Simulation summary

- Al2O3-covered Al0.25Ga0.75N(0001), Ga atom (bonded to 1 O at 1.88 Å, 2 N at 1.91 Å and 1 F at 1.92 Å; bonded to the added F; 0.8 Å into the Al0.25Ga0.75N from the interface at the Ga face (0001) of Al0.25Ga0.75N) at an N vacancy with added F (charge 0; 0.6 Å into the Al0.25Ga0.75N from the interface at the Ga face (0001) of Al0.25Ga0.75N) in a stack: r²SCAN ΔSCF on HSE06 geometries (remark: atoms' shifts narrowly missed their lab check; one small model of the interface; the glass has partly ordered) ΔBE(Ga 2p) vs. the interior average of defect-free Al0.25Ga0.75N 1.11 eV
- elementary step RhF6* → RhF5* + F* on RhAl(110) (Al/Rh termination, Rh precoverage 15.8 nm⁻²), slab cell with a surface area of 1.01 nm²: r²SCAN+rVV10//rev-vdW-DF2 (remark: the same calculation in rev-vdW-DF2 missed its lab check on clean surfaces' barriers; the surface itself rearranges) ETS − E(gas-phase reactant) -4.84 eV